DFT results

HSE06 predicts that substitutional chlorine on the oxygen site in ordered Hf$_{0.25}$Ti$_{0.75}$O$_{2}$ (P-1) (site 2i at 0.42 0.63 0.65) (remark: further charges may be stable) has a (+/0) defect level above the top of the valence band of 3.37 eV and a (+/0) defect level below the bottom of the conduction band of 0.69 eV. PBE0 gives a carbon–boron defect pair (C$_{\mathrm{N}}$–B$_{\mathrm{Si}}$) in β-trisilicon tetranitride a (2+/+) defect level above the top of the valence band of 0.52 eV, a (+/0) defect level above the top of the valence band of 1.55 eV, a (0/-) defect level above the top of the valence band of 2.05 eV and a (-/2-) defect level above the top of the valence band of 3.51 eV. r²SCAN+rVV10 with HSE06 band edges gives a fluorine-site vacancy in tungsten(VI) oxytetrafluoride (I4) a (+/0) defect level above the top of the valence band of 4.55 eV and a (+/0) defect level below the bottom of the conduction band of 1.73 eV. HSE06 gives substitutional silicon on the aluminum site in Cs$_{2}$LiAl$_{3}$F$_{12}$ (R-3m) a (+/-) defect level above the top of the valence band of 7.57 eV and a (+/-) defect level below the bottom of the conduction band of 2.05 eV. HSE06 gives interstitial hydrogen in barium triselenide (P-42$_{1}$m) (remark: further charges may be stable) a (+/-) defect level above the top of the valence band of 1.06 eV and a (+/-) defect level below the bottom of the conduction band of 0.86 eV. HSE06 gives substitutional aluminum on the magnesium site in ordered Mg$_{0.75}$Zn$_{0.25}$O (Pmmm) (site 1a at 0 0 0) a (+/0) defect level above the top of the valence band of 4.85 eV and a (+/0) defect level below the bottom of the conduction band of 0.03 eV. r²SCAN+rVV10 with HSE06 band edges gives a sulfur-on-bismuth antisite defect in tetradymite (Bi$_{2}$Te$_{2}$S) (remark: further charges may be stable) a (0/-) defect level above the top of the valence band of 0.41 eV and a (0/-) defect level below the bottom of the conduction band of 0.38 eV. r²SCAN with HSE06 band edges predicts that interstitial hydrogen in AgZn$_{2}$GaSe$_{4}$ (I-42m) has a (+/-) defect level above the top of the valence band of 1.46 eV and a (+/-) defect level below the bottom of the conduction band of 0.38 eV. HSE06 predicts that substitutional praseodymium on the scandium site in wolframite-type scandium orthotantalate (P2/c) (remark: 4f levels left out) has a (4+/0) defect level above the top of the valence band of 0.74 eV and a (4+/0) defect level below the bottom of the conduction band of 5.08 eV. r²SCAN with HSE06 band edges gives substitutional aluminum on the silicon site in YDS (P2$_{1}$/m) (site 2e at 0.15 0.25 0.57) (remark: further charges may be stable) a (0/-) defect level above the top of the valence band of 1.62 eV and a (0/-) defect level below the bottom of the conduction band of 5.45 eV. r²SCAN with HSE06 band edges predicts that substitutional zinc on the indium site in bixbyite indium sesquioxide (Ia-3) (site 24d at 0.28 0 0.25) has a (2+/+) defect level above the top of the valence band of 0.54 eV, a (2+/+) defect level below the bottom of the conduction band of 2.05 eV, a (0/-) defect level above the top of the valence band of 1.27 eV and a (0/-) defect level below the bottom of the conduction band of 1.32 eV. DD-RSH-CAM predicts that a fluorine-site vacancy in α-calcium pentafluoroaluminate (C2/c) (site 8f at 0.22 0.02 0.61) has a (+/0) defect level above the top of the valence band of 10.78 eV, a (+/0) defect level below the bottom of the conduction band of 3.59 eV, a (0/-) defect level above the top of the valence band of 11.64 eV and a (0/-) defect level below the bottom of the conduction band of 2.73 eV. r²SCAN with HSE06 band edges gives interstitial hydrogen in K$_{3}$(SeO$_{4}$)F (I4/mcm) (remark: further charges may be stable) a (+/-) defect level above the top of the valence band of 3.75 eV and a (+/-) defect level below the bottom of the conduction band of 2.46 eV. r²SCAN with HSE06 band edges predicts that substitutional nitrogen on the oxygen site in YScO$_{2}$Se (P2$_{1}$/m) (site 2e at 0.97 0.25 0.1) (remark: further charges may be stable) has a (+/-) defect level above the top of the valence band of 0.43 eV and a (+/-) defect level below the bottom of the conduction band of 2.82 eV. HSE06 gives a copper–carbon defect pair (Cu$_{\mathrm{i}}$–C$_{\mathrm{Si}}$) in alpha-quartz silicon(IV) oxide (remark: C_Si–Cu_i can rearrange into a lower defect) a (2+/+) defect level above the top of the valence band of 1.86 eV, a (2+/+) defect level below the bottom of the conduction band of 5.92 eV, a (+/0) defect level above the top of the valence band of 4.93 eV and a (+/0) defect level below the bottom of the conduction band of 2.85 eV. r²SCAN with HSE06 band edges predicts that substitutional magnesium on the sodium site in NaCdAs (Pnma) has a (+/0) defect level above the top of the valence band of 0.23 eV and a (+/0) defect level below the bottom of the conduction band of 0.00 eV.